{"compound": "TaRu3", "space_group": "P-6m2", "system": "P(i)", "method": "r2SCAN", "remark": "with the framework broken", "binding energy for single-P insertion [eV]": 0.10}
{"compound": "Cu2HfSe3", "space_group": "C2/m", "method": "r2SCAN", "r2SCAN electronic dielectric constant": 9.62}
{"compound": "wolfram", "space_group": "Pm-3n", "system": "(310) facet", "method": "r2SCAN", "surface formation energy [J/m^2]": 3.73, "observed": "W (Im-3m): mean surface energy = 2.9 J/m² (crystal-vapour)"}
{"compound": "Co4AlSi3", "space_group": "R3", "system": "(11-23) facet", "method": "r2SCAN", "surface formation energy [J/m^2]": 2.36}
{"compound": "AuScO2", "space_group": "P63/mmc", "method": "r2SCAN", "formation energy [eV per atom]": -2.43}
{"compound": "molybdenum triboride", "space_group": "R-3m", "system": "(11-23) facet", "method": "r2SCAN", "r2SCAN-calculated oxygen adsorption energy ΔE_O [eV]": -1.39, "r2SCAN-calculated nitrogen adsorption energy ΔE_N [eV]": -0.99, "r²SCAN adsorption energy difference ΔE_N* − ΔE_O* [eV]": 0.399}
{"compound": "Ta3O8", "space_group": "Pmma", "system": "(201) surface", "method": "r2SCAN", "surface formation energy [J/m^2]": 0.65}
{"compound": "CaPtSb", "space_group": "Pnma", "method": "r²SCAN+rVV10", "ρ [g/cm^3]": 8.97, "decomposition energy ΔEd (compound minus competing phases) [meV atom⁻¹]": -80, "atomisation energy per atom [eV per atom]": 4.79, "DOS at EF [per eV per atom]": 0.42}
{"compound": "orthorhombic perovskite lanthanum gallium oxide", "system": "(101) facet", "method": "r²SCAN+rVV10", "remark": "perhaps lowered by a distortion", "surface formation energy [J/m^2]": 1.72}
{"compound": "pyrochlore yttrium digermanate", "space_group": "Fd-3m", "system": "Zn(Y)", "method": "the study of a defect in DD-RSH-CAM (with r²SCAN's lattice and size correction)", "donor level below the CBM (DD-RSH-CAM) [eV]": 4.86, "DD-RSH-CAM acceptor transition level of the defect relative to the valence band maximum [eV]": 2.07, "deepest defect level from the nearest band edge (DD-RSH-CAM) [eV]": 2.07}
{"compound": "Sc2IrO6", "space_group": "P321", "system": "(0001) facet", "method": "r2SCAN", "remark": "may be polar", "surface formation energy [J/m^2]": 1.35}
{"compound": "Mg2Si2As3P", "space_group": "C2", "method": "r2SCAN", "V/N [Å^3/atom]": 22.7}